First-principles data

According to RPBE//rev-vdW-DF2, the reaction Ta((CH3)3CN)(N(CH3)2)* → Ta((CH3)3CN)* + N(CH3)2* on Al-terminated Al3Ta(110) (remark: this method puts whole depositions too far uphill) has a reaction energy at infinite separation of the adsorbed species of 0.55 eV.
At the rev-vdW-DF2//r²SCAN+rVV10 level, the reaction O-H* + MoCl5 → O-MoCl4* + HCl at a full inhibitor layer of butanethiol (bound by BuSH + OH* → C4H9S* + H2O; 4.1 per nm²), less one molecule per cell, on amorphous MoO3 with 4.1 OH/nm² (model of the native oxide on Mo) (1.46 nm² surface unit cell) (remark: not checked against measurements; one patch of a glass that a learned potential made) shows an overall energy change of reaction from isolated reactants to isolated products of -0.04 eV.
According to r²SCAN+rVV10, the reaction Ta(NMe2)5 → Ta(NMe2)4* + NMe2* (Ta(NMe2)5 = pentakis(dimethylamido)tantalum) on clean (110) facet of W (1.13 nm² surface unit cell) (remark: not checked against measurements) has a ΔEr for forming the adsorbed products from the non-interacting reactants, with the surface annealed of -4.32 eV.
According to optB88-vdW//rev-vdW-DF2, AlHBr2(ads) → AlHBr(ads) + Br(ads) on Al3Sc(111) with mixed Al/Sc termination (remark: this method puts whole depositions too far uphill) has a reaction energy at infinite separation of the adsorbed species of -0.25 eV.
At the RPBE//rev-vdW-DF2 level, the reaction RuO(acac)* → Ru(acac)* + O* on Ru(10-15) (acac: acetylacetonate) (remark: this method puts whole depositions too far uphill) shows a reaction energy at infinite separation of the adsorbed species of -0.35 eV.
According to ωB97M-V//r²SCAN+rVV10, the ligand transfer F* + SiCl4 → Cl* + SiFCl3, which hands Cl to a top La atom (originally bonded to 9 F; already with 2 Cl in place of as many F) on LaF3(0001) slab (surface unit cell of 1.33 nm²) (remark: not checked against measurements; other bonds change too) has a ΔEr from isolated reactants to desorbed products of -0.63 eV, a final-state energy before desorption, relative to the separated reactants of -1.33 eV and an energy change on desorption of the gaseous product of 0.70 eV.
According to r²SCAN+rVV10, the etch step *MoCl3 + *Cl → MoCl4(g) (the Mo is an adatom, and takes Cl from the terrace) on Mo(110) with 5.4×10¹⁴ Cl/cm² on its terrace (surface unit cell of 1.12 nm²) (remark: not checked against measurements; the open-shell product is less sure) has an overall reaction energy to the desorbed products of 4.71 eV and a product desorption energy from the most stable adsorption geometry found of 5.49 eV.
At the RPBE//rev-vdW-DF2 level, the reaction Ir(hfac)(CO)2* → Ir(hfac)(CO)* + CO* on Ir(211) (hfac: hexafluoroacetylacetonate) (remark: this method puts whole depositions too far uphill) shows a reaction energy at infinite separation of the adsorbed species of -0.80 eV.